Calculated properties

An O atom (neighbours Ga at 1.86 Å (which has 4 O), Zn at 1.94 Å (4 O), Ga at 2.03 Å (4 O); 2.26 Å from the defect) at an O vacancy holding two H (charge +1; as one H on metal and a hydroxyl; the missing O was bonded to 3 Ga; nearest metals Ga at 1.8 Å, Ga at 1.9 Å, Ga at 2.3 Å, Zn at 2.8 Å and Ga at 3.0 Å) in amorphous GaZnO_x (Ga/Zn = 5/1) was studied in HSE06 on r2SCAN geometries (remark: a learned potential made the glass; this form is never the stable one in HSE06), where its N_s↑ − N_s↓ in the atom's PAW sphere equals 0.010 electrons and its p-orbital spin population in the atom's PAW sphere equals 0.065 electrons.
The reaction [C6H6N]* + Hf(MeCp)2Me(OMe) → Me* + [C6H6N]Hf(MeCp)2(OMe) (Hf(MeCp)2Me(OMe) = methoxo(methyl)bis(methylcyclopentadienyl)hafnium) at a full inhibitor layer of aniline (bound by aniline → C6H6N* + ½ H2; 5.4 per nm²), less one molecule per cell, on clean Cu(111) surface (1.48 nm² supercell) was studied in r2SCAN+rVV10 (remark: not checked against measurements; a surface atom is drawn up, over an unknown barrier; the separated products may be too high), where its reaction energy from the separated reactants to the separated products equals 1.95 eV.
Within r2SCAN+rVV10, the etch step (*Ge)SiF3 + *Ge-F → *Ge + *Ge + SiF4(g) (SiF4 leaving, with a neighbour's F; once the site has reacted with 2 F2; Ge in place of two of the site's Si neighbours) on Si(100)-(2×1) slab fully F-capped at the dimers, one F per dimer atom (1.18 nm² surface cell) (remark: not checked against measurements) is found to have a ΔE to the adsorbed final state, prior to desorption of -0.51 eV.
One Kr atom in OSG network (SiCOH) of composition Si₂₇C₁₈O₄₅H₅₄ with 1.5 silicon atoms per CH3 group (at the limiting aperture of a single model cell, centered 2.53 Å from the closest atom of the undeformed glass, with a nearest contact of 2.77 Å from diffusant Kr to network H) was studied in PBE0-D3(BJ) on r2SCAN+rVV10 geometries (remark: not checked against measurements; the glass is a bond-switching model), where its E_TS − E_gas for permeation (TS: highest point of the easiest path through the glass, gas: free-gas reference state) equals 0.22 eV and its migration barrier from the lowest-energy site to the highest saddle point on the most favorable path through the glass equals 0.47 eV.
Within HSE06 (partly with r2SCAN force constants) + T-matrix and Boltzmann transport, C_Al in B3 AlAs (defects of charge -1, ignoring scattering from mobile carriers) (remark: the same calculation in r2SCAN missed its lab check on dopants that give free carriers; the defect's scattering is probably a little low; from a small supercell, whose images affect the defect strongly; the force constants are rough) is found to have a n_defect for a 10% reduction in κ_L at 300 K of 4.9e+18 per cm³ and a n_defect for a 50% reduction in κ_L at 300 K of 6.2e+19 per cm³.
An In atom (with a share of the trapped electrons; neighbours O at 2.06, 2.07, 2.19 and 2.23 Å; nearest metal In at 2.99 Å; 3.21 Å from the defect) at interstitial H (charge -1; as a hydroxyl; nearest metals In at 2.6 Å, In at 2.7 Å, In at 2.7 Å, In at 3.2 Å and In at 3.2 Å) in amorphous In₂O₃ was studied in r2SCAN ΔSCF (remark: not checked against measurements; a learned potential made the glass; it may ionize in a larger cell; metals trap two of the electrons, and in HSE06 such forms are almost never as stable as charge +1; includes a lasting rearrangement of the glass; without the cell's charged background, about 0.2 eV higher per unit of positive charge), where its core-electron binding energy shift ΔCEBE of In 3d from the In mean in the defect-free film equals -0.52 eV.
pseudomorphic Nb on W(110) was studied in rev-vdW-DF2 (remark: the same calculation in r2SCAN+rVV10 missed its lab check on wetting; the program warned about an electronic state), where its binding energy per atom of the first monolayer relative to free atoms (positive = bound) equals 7.89 eV.
Within r2SCAN, an O atom (bonded to 1 In, 1 Ga and 1 Zn; 2.78 Å from the defect) at interstitial H (charge -1; as H on metal; nearest metals Ga at 1.7 Å, Ga at 1.8 Å, Ga at 2.5 Å, In at 2.8 Å and Ga at 3.2 Å) in a-InGaZnO₄ (cooling rate 270 K/ps) (remark: such values missed their lab check; a learned potential made the glass; usually not the lowest form at this charge; includes a lasting rearrangement of the glass) is found to have a C_Q (e²qQ/h) of ¹⁷O of 4.05 MHz and a quadrupolar asymmetry parameter η_Q of 0.17.
A freestanding 1.78-nm-thick (110)-oriented thin film of Mo (No. 229) (slab of 8 atomic layers, ordered N adlayer (7.1 atoms/nm²) on the top surface) was studied in RPBE on rescaled r2SCAN geometries (remark: this method missed its lab check on elements' work functions), where its work function Φ averaged over both faces equals 4.87 eV.
Within r2SCAN on r2SCAN+rVV10 geometries, one He atom in a-Al₃O₃N (passing through one cell's bottleneck, a ring of 5 Al, 1 N and 4 O, centre 0.96 Å from the closest atom of the undisturbed matrix, closest approach of He to Al 2.10 Å) (remark: not checked against measurements; a learned potential made the glass; bonds of the glass change) is found to have an E_TS − E_gas for permeation (TS: highest point of the easiest path through the glass, gas: free-gas reference state) of 1.51 eV and a migration barrier from the lowest-energy site to the highest saddle point on the most favorable path through the glass of 0.98 eV.
Within r2SCAN + Boltzmann transport with a constant mean free path, YB₄ (No. 127) (geometry optimized at the r²SCAN level) (remark: this method missed its lab check; the bands' parts of the mean Hall coefficient nearly cancel, so unequal scattering could change even its sign; so anisotropic that a polycrystal's value can lie far from the mean) is found to have an apparent carrier density 1/(e·abs(⟨R_H⟩)) at 295 K of 1.01 ×10²² cm⁻³ and a Hall mobility per nm of mean free path at 295 K of 2.03 cm² V⁻¹ s⁻¹.
An O atom (bonded to H and C; accepting an H bond from O, donating an H bond to O) of intact adsorbed hexafluoroacetylacetone (enol) on TiN(111) with a complete O monolayer at the would-be N positions and 1/3 ML of H bound to O (coverage = 1.08/nm2) was studied in r2SCAN+rVV10 (remark: an idealized termination; a bond of the surface opens), where its interatomic distance between bonded O and H atoms equals 0.98 Å, its interatomic distance between bonded O and C atoms equals 1.36 Å, its H-bond distance as acceptor, measured to the H on the donor O equals 1.94 Å, its H···A contact length of the donated hydrogen bond (A = O) equals 1.89 Å and its height h above the top non-H atom of the adsorbate-free slab equals 2.5 Å.
fluorinated α-Al₂O₃(0001) (15.3 bridging F/nm²) after adsorption of 0.7 HF/nm² (1.37 nm² surface cell) was studied in r2SCAN+rVV10, where its total number of ruptured back bonds in the cell equals 0.0.
Within ωB97M-V//ωB97X-D3(BJ), the gas-phase dissociation TiCp2Cl2⁻ → TiCp2Cl + Cl⁻ (remark: not checked against measurements) is found to have a D(0 K) of 1.47 eV.
a single gas-phase pair of neutral Sc and Br atoms (lowest state found, referenced to the free atoms) was studied in scalar-relativistic ωB97M-V (remark: not checked against measurements), where its energy relative to the separated atoms at R = 0.25 Å equals 7971.8 eV, its energy relative to the separated atoms at R = 0.3 Å equals 5201.3 eV, its energy relative to the separated atoms at R = 0.35 Å equals 3599.3 eV, its energy relative to the separated atoms at R = 0.4 Å equals 2560.2 eV, its energy relative to the separated atoms at R = 0.45 Å equals 1795.7 eV and its energy relative to the separated atoms at R = 0.5 Å equals 1293.7 eV.
The etch reaction HfF4(s) + 4 CH3OH(g) → Hf(OCH3)4(g) + 4 HF(g) of bulk crystalline HfF₄ (C2/c) was studied in r2SCAN+rVV10, where its energy of the overall reaction per atom removed equals 4.61 eV.
an adlayer of MeCp on Al/Sc-terminated Al3Sc(111) (1.16 nm² cell) was studied in rev-vdW-DF2 (remark: a forced packing, past saturation), where its work function for an areal density of 4.3 adsorbates per nm² equals 3.98 eV and its mean net charge per adsorbate from Bader analysis, coverage 4.3 per nm² equals -0.67 e.
Within unimolecular rate theory on ωB97M-V//PBE0-D3(BJ), gaseous RuO3 (10 Pa in N₂ diluent (100 Pa)) (remark: this method missed its lab check on main-group rates; the fastest channel needs a change of spin, so may be far slower; unsure, as CCSD(T) disagrees) is found to have a lg(k_upper / s⁻¹) at 100 °C, one-step unimolecular decomposition, sum over channels of -39.1, a lg(k_upper / s⁻¹) at 200 °C, one-step unimolecular decomposition, sum over channels of -28.2, a lg(k_upper / s⁻¹) at 300 °C, one-step unimolecular decomposition, sum over channels of -21.2 and a lg(k_upper / s⁻¹) at 400 °C, one-step unimolecular decomposition, sum over channels of -16.3.
Within r2SCAN+rVV10, the band of the O-H stretch of hydrogen-bonded OH bonded to Si (the higher in wavenumber of 2 such; one mode per cell) at the reacting site after the step O-SiH2I* + H2O → O-SiH2(OH)* + HI (earlier: SiH2I2 binds at O-H and loses I as HI) on α-cristobalite SiO2(101) with 4.9 single silanols per nm² (1.6 nm² cell) (remark: not checked against measurements; the product may have lower forms) is found to have an infrared intensity per cell for polarization perpendicular to the surface of 100 km/mol.
Within r2SCAN, interstitial O in amorphous In-Zn oxide (In:Zn = 2:1) (at a site where it rests at charge 0 as a peroxide ion, with O bonded to In at 2.21 Å, In at 2.27 Å, In at 2.27 Å, and O bonded to In at 2.09 Å, In at 2.36 Å, In at 2.64 Å) (remark: a learned potential made the glass; not checked against measurements, and a related check on crystals missed; a single hole may be bound too weakly; one site in one model) is found to have an effective U parameter (correlation energy) of -0.21 eV.
the gas-phase dissociative ionization e⁻ + C2F5CH=CH2 → CF3CF2CHCH⁺ (rearranged) + H + 2 e⁻ (parent molecule: 3,3,4,4,4-pentafluoro-1-butene) was studied in B2GP-PLYP-D3(BJ)//ωB97X-D3(BJ) (remark: this method's mean absolute error is over its lab check's limit), where its thermochemical threshold at 0 K equals 13.17 eV.
the gas-phase dissociative electron attachment e⁻ + GeO(OH) → GeO + OH⁻ was studied in B2GP-PLYP-D3(BJ)//ωB97X-D3(BJ) (remark: not checked against measurements), where its thermochemical threshold at 0 K equals -0.37 eV.
pseudomorphic Pt on Ir(110) (1 monolayer) was studied in r2SCAN+rVV10, where its electron work function equals 5.34 eV, its nearest-neighbour distance between first-layer atoms and substrate Ir atoms equals 2.68 Å, its QTAIM (Bader) charge per atom of the first layer equals -0.15 e, its absolute Hirshfeld spin moment per atom of the top layer equals 0.02 μ_B and its top-layer d-band center, ε_d − E_F equals -2.58 eV.
A Zn atom (bonded to 4 O; 3.54 Å from the defect) at an O vacancy holding one H (charge -1; as H on metal; the missing O was bonded to 2 In and 2 Zn; nearest metals Zn at 1.8 Å, In at 2.0 Å, Zn at 2.3 Å, In at 2.7 Å and In at 3.7 Å) in amorphous InGaZnO_x (In/Ga/Zn molar ratio 5/1/6) was studied in LAK on r2SCAN geometries (remark: such values missed their lab check; a learned potential made the glass; it may ionize in a larger cell; metals trap two of the electrons, and in HSE06 such forms are almost never as stable as charge +1), where its ⁶⁷Zn quadrupolar coupling constant C_Q equals 13.6 MHz.
Within CCSD(T)//ωB97X-D3(BJ), electron-impact cracking of TaCl₂Br₂ gas to TaCl₂Br⁺ + Br + 2e⁻ (remark: not checked against measurements) is found to have a thermochemical threshold at 0 K of 11.12 eV.
Within PBEsol + dilute-defect thermodynamics, V_Ni in Al₃Ni₅ (No. 65) (4-fold Wyckoff position with ..2/m symmetry, setting with a < b) (remark: the same calculation in r2SCAN missed its lab check on diffusion in compounds) is found to have an effective defect formation energy E_f,eff from the local Arrhenius slope of concentration at 300 °C, stoichiometric compound of 1.17 eV, an E_f^eff (300 °C, 0.2 at.% excess Al) of 1.01 eV and an E_f^eff (300 °C, 0.2 at.% excess Ni) of 1.34 eV.
Within HSE06, V_O near the interface of m-HfO₂ (001) over amorphous SiO₂ (3.5 Å into monoclinic HfO₂ from interface 2, site bonded to 3 Hf) (remark: one site in one model) is found to have a net spin magnetic moment in charge state 0 of 0.00 μ_B and a d(Hf–Hf), shortest across the vacancy in the 0 charge state of 3.12 Å.
Within PBEsol with a finer k-mesh on r2SCAN+rVV10 geometries, a shorted metal-ferroelectric-metal structure of Pca2_1 Hf₀.₅Zr₀.₅O₂(111) with Ru(0001) as top and bottom electrodes (6 cation planes thick, ordered alloy, hcp Ru strained to fit the film, abrupt single-domain model, polarization counted from cubic fluorite, polarized from bottom to top, with one O vacancy just under cation plane 2 from the bottom (by its place in the cubic fluorite), on a site that is fourfold in the bulk, one per 45 Å², neutral cell) (remark: not checked against measurements) is found to have an uncorrected vacancy formation energy referenced to O₂ at 0 K of 5.76 eV.
Within r2SCAN-D4//ωB97X-D3(BJ), the gas-phase ion-pair formation e⁻ + InBr3(OMe2) → InBr2(OMe2)⁺ + Br⁻ + e⁻ (remark: not checked against measurements) is found to have a thermochemical threshold at 0 K of 6.92 eV.
A surface Ir atom (bonded to 9 Ir, and to Si of the adsorbate; 1.2 Å below the adsorbate-free surface's top heavy atom) beside reacted SiH3 (split into Si (on Ir and O), OH (with O from the slab, with no bond to the surface) and 2 × H (on Ir)) on Ir(111)-(2×2)-O (θ = 1/4, fcc sites) (coverage = 0.98/nm2) was studied in r2SCAN ΔSCF on r2SCAN+rVV10 geometries (remark: its lab check passed, but had no case like this; other products may be lower), where its Ir 4f7/2 binding energy (referenced to the Fermi level, calibrated to one measured line) equals 60.56 eV, its Ir 4f7/2 binding energy shift relative to the substrate peak equals -0.25 eV, its initial-state contribution to the Ir 4f7/2 core-level shift relative to the substrate peak equals -0.40 eV and its relaxation contribution to the Ir 4f7/2 chemical shift with respect to the substrate peak equals 0.15 eV.
Within one-shot HSE06 on r2SCAN+rVV10 orbitals and geometries, a free-standing HfO₂ slab (parent phase: polar orthorhombic Pca21, orientation: (100), cation layers: 6) (polar axis: c, adsorbed HF: 2 per face, cell area: 25 Å²) (remark: this method missed its lab check; sensitive to the arrangement of H; the k-mesh can miss a band edge) is found to have an ionization energy (IE) from the bulk VBM to the mean vacuum level of the two faces of 8.34 eV.
Within r2SCAN, Sr3Al2Ge2 (Immm) (r2SCAN structure, axes a < b < c) is found to have a mean Fermi velocity v_F of 4.90 ×10⁵ m/s.